DFT results

| formula | system | method | remark | result |
|---|---|---|---|---|
| one Rh atom on a perfect, vacancy-free 1T-PtSe2 ML sheet (freestanding) | relaxed adsorption geometry | r2SCAN+rVV10 | this method missed its lab check | perpendicular distance from the mid-plane of the sheet 2.67 Å |
| one Li atom on suspended single-layer 1H-MoSe2 with a vacancy cluster of one Mo plus its six nearest-neighbour Se atoms | at the transition state for crossing the sheet | r2SCAN+rVV10 | the top is a crossing of two electronic states | perpendicular distance from the mid-plane of the sheet 1.08 Å; Q_B(Li) 0.90 e; μ_Li (Hirshfeld) 0.04 μB; net spin moment 5 μB; shortest Li-Mo distance 3.29 Å; deformation energy of the sheet 0.14 eV |
| one rhodium atom on free-standing graphene with a six-atom hole (one ring) whose 6 rim atoms are replaced by nitrogen | relaxed adsorption geometry | r2SCAN+rVV10 | this method missed its lab check | perpendicular distance from the mid-plane of the sheet 0.00 Å |
| Ta single atom on pristine 1H-phase WSe2 monolayer, free-standing | relaxed adsorption geometry | r2SCAN+rVV10 | this method missed its lab check | perpendicular distance from the mid-plane of the sheet 3.21 Å |
| one V atom on free-standing pristine monolayer 1T-PtS2 | at the transition state for passing through | r2SCAN+rVV10 | - | perpendicular distance from the mid-plane of the sheet 0.01 Å; Q_B(V) 1.51 e; μ_V (Hirshfeld) 1.02 μB; net spin moment 1 μB; shortest V-S distance 2.22 Å; shortest V-Pt distance 2.34 Å |
| individual Y atom on free-standing graphene with a pore-6 defect (six atoms of one ring removed), its 6 edge atoms each decorated with a single H | at the transition state for crossing the sheet | r2SCAN+rVV10 | - | perpendicular distance from the mid-plane of the sheet 0.02 Å; Q_B(Y) 1.57 e; μ_Y (Hirshfeld) 0.56 μB; net spin moment 1 μB; shortest Y-H distance 2.18 Å; shortest Y-C distance 2.38 Å |
| one Rh atom on suspended single-layer 1H-MoS2 with a vacancy cluster of one Mo plus its six nearest-neighbour S atoms | relaxed adsorption geometry | r2SCAN+rVV10 | this method missed its lab check | perpendicular distance from the mid-plane of the sheet 0.00 Å |
| one Al atom on free-standing pristine monolayer 1T-PtS2 | where it lands | r2SCAN+rVV10 | this method missed its lab check | perpendicular distance from the mid-plane of the sheet 2.73 Å |
| one Ir atom on free-standing graphene with a Stone-Wales defect | at the transition state for crossing the sheet | r2SCAN+rVV10 | the atom heals the defect; the highest hop lies on one face, not in the crossing | perpendicular distance from the mid-plane of the sheet 1.52 Å; Q_B(Ir) 0.39 e; μ_Ir (Hirshfeld) 0.65 μB; net spin moment 1 μB; shortest Ir-C distance 1.90 Å; deformation energy of the sheet 6.36 eV |
| single W adatom on suspended graphene containing a divacancy with its 4 edge atoms alternately replaced by N and O | at the global energy minimum | r2SCAN+rVV10 | a lower state that displaces an atom of the sheet isn't counted | perpendicular distance from the mid-plane of the sheet 0.18 Å; Q_B(W) 1.85 e; μ_W (Hirshfeld) 1.52 μB; net spin moment 2 μB; shortest W-O distance 1.95 Å; shortest W-C distance 2.02 Å |
| Ag single atom + V_S(top) + V_S(bottom), nearest pair, in free-standing 1T-TiS2 monolayer | relaxed adsorption geometry | r2SCAN+rVV10 | this method missed its lab check | perpendicular distance from the mid-plane of the sheet 1.65 Å |
| one Cr atom on free-standing monolayer 1H-WSe2 with two Se vacancies, one in each face and as close as they can be | at the transition state for passing through | r2SCAN+rVV10 | the top is a crossing of two electronic states | perpendicular distance from the mid-plane of the sheet 0.41 Å; Q_B(Cr) 0.27 e; μ_Cr (Hirshfeld) 1.66 μB; net spin moment 2 μB; shortest Cr-W distance 2.19 Å; shortest Cr-Se distance 2.66 Å |